DFT results

At the PBE0-D3(BJ) level, the gas-phase reaction TeMe2 + NH3 → TeMe(NH2) + CH4 shows a modulus of the imaginary harmonic frequency of the transition structure of 1787 cm^-1, a dTS(N-H), breaking bond of 1.265 Å, a dTS(Te-C), breaking bond of 2.768 Å, a forming C-H bond length in the transition state of 1.409 Å and a forming Te-N bond length in the transition state of 2.261 Å. According to PBE0-D3(BJ), the gas-phase reaction SnH3(NHtBu) → SnH2 + tBuNH2 has a modulus of the imaginary harmonic frequency of the transition structure of 1370 cm^-1, a dTS(Sn-H), breaking bond of 1.784 Å, a dTS(Sn-N), breaking bond of 2.170 Å and a forming N-H bond length in the transition state of 1.594 Å. At the PBE0-D3(BJ) level, the gas-phase reaction BH2F → BF + H2 shows a magnitude of the imaginary vibrational wavenumber at the saddle point of 1591 cm^-1, a shortest B-H distance in the transition state (breaking bond) of 1.222 Å, a longest B-H distance in the transition state (breaking bond) of 1.628 Å and a hydrogen–hydrogen distance in the transition state (bond being made) of 1.127 Å. According to PBE0-D3(BJ), the gas-phase reaction B(OMe)3 + NH3 → B(NH2)(OMe)2 + MeOH has a modulus of the imaginary harmonic frequency of the transition structure of 1258 cm^-1, a dTS(N-H), breaking bond of 1.341 Å, a dTS(B-O), breaking bond of 1.616 Å, a forming O-H bond length in the transition state of 1.177 Å and a forming B-N bond length in the transition state of 1.572 Å. According to PBE0-D3(BJ), the gas-phase reaction Hf(OiPr)4 + H2O → Hf(OH)(OiPr)3 + iPrOH has a modulus of the imaginary harmonic frequency of the transition structure of 809 cm^-1, a dTS(O-H), breaking bond of 1.203 Å, a dTS(Hf-O), breaking bond of 2.176 Å, a forming O-H bond length in the transition state of 1.199 Å and a forming Hf-O bond length in the transition state of 2.200 Å. At the PBE0-D3(BJ) level, the gas-phase reaction In(NEtMe)3 + H2O → In(NEtMe)2(OH) + HNEtMe shows a modulus of the imaginary harmonic frequency of the transition structure of 547 cm^-1, a dTS(O-H), breaking bond of 1.122 Å, a dTS(In-N), breaking bond of 2.162 Å, a forming N-H bond length in the transition state of 1.429 Å and a forming In-O bond length in the transition state of 2.280 Å. At the PBE0-D3(BJ) level, the gas-phase reaction Ir(thd)(CO)2 + H2 → IrH(CO)2 + Hthd (thd: 2,2,6,6-tetramethyl-3,5-heptanedionato) shows a modulus of the imaginary harmonic frequency of the transition structure of 250 cm^-1, a d(H-H) of the breaking bond in the transition state of 0.852 Å, a dTS(Ir-O), breaking bond of 2.760 Å, a forming O-H bond length in the transition state of 1.666 Å and a forming Ir-H bond length in the transition state of 1.796 Å. According to PBE0-D3(BJ), the gas-phase reaction Ga(NMe2)3 + HF → GaF(NMe2)2 + HNMe2 has a modulus of the imaginary harmonic frequency of the transition structure of 122 cm^-1, a dTS(F-H), breaking bond of 1.040 Å, a dTS(Ga-N), breaking bond of 1.905 Å, a forming N-H bond length in the transition state of 1.430 Å and a forming Ga-F bond length in the transition state of 2.516 Å.